Calculated properties

crystal; symmetry; method; remark; theoretical band-gap energy [eV]
BiBaLi; P63/mmc; DFT-HSE06; -; 1.08
SnCeCsSe3; P21/m; DFT-HSE06; -; 1.58
C18H12MnN2O4; P-1; r²SCAN+rVV10; -; 1.09
ZnMgPbF6; P-31c; DFT-r2SCAN; -; 5.09
MnNa4O4; P-1; DFT-HSE06; -; 2.38
Ca3MgNp2N6; C2/m; DFT-HSE06; -; 1.70
GaSr2GeSe5; Cmc21; DFT-HSE06; -; 0.00
Rh4MgSe8; F-43m; DFT-HSE06; -; 0.00
GaHfRh2; P4/mmm; DFT-r2SCAN; -; 0.00
Rb3(CO3)F; R-3c; DFT-HSE06; -; 5.39
Pr2SiO7C; P-1; DFT-HSE06; 4f levels left out; 6.30
Rb3Tm2SbTe6; C2/m; DFT-HSE06; 4f levels left out; 2.50
Sr3Tl2O6; Pbam; DFT-HSE06; -; 1.83
CoTmO3; Pnma; r²SCAN+U; 4f levels left out; 1.97
CsGeSbBr6; P312; DFT-HSE06; -; 3.47
In3PdRhTi3; P-6; DFT-r2SCAN; -; 0.00